| formula | symmetry | system | functional | remark | result |
|---|---|---|---|---|---|
| orthorhombic Hf1 Pd1 Si1 (001) surface | Pnma | 15.2 Å film | DFT (PBE) | - | surface energy 2.3 J/m2 |
| VTiO4 | Cmmm | (010) surface, 9.8 Å film | DFT (PBEsol) | - | magnetic moment 0.2 μB/atom |
| wurtzite InSb | P63mc | (10-10) surface, 12.0 Å film | DFT (PBEsol) | - | surface energy 0.4 J/m2 |
| monoclinic Hf1 O4 Sn1 | P21/m | - | DFT (PBE) | - | formation energy -2.5 eV/atom |
| monoclinic Ge2 Sn1 Te3 (010) surface | Cm | 6.5 Å film | DFT (r2SCAN) | - | calculated band gap 0.6 eV |
| trigonal Co1 Cu1 Ga3 (11-20) surface | P3m1 | 8.2 Å film | DFT (PBEsol) | doubtful: it includes the strain energy of another functional's geometry | surface energy 1.4 J/m2 |
| TiWAl | Fmm2 | (001) surface, 14.0 Å film | PET-OMat-S (machine-learned potential) | - | surface energy 2.1 J/m2 |
| hexagonal CsCdBr3 (10-10) surface | - | 6.6 Å film | HSE06@PBE | - | electron affinity 2.2 eV |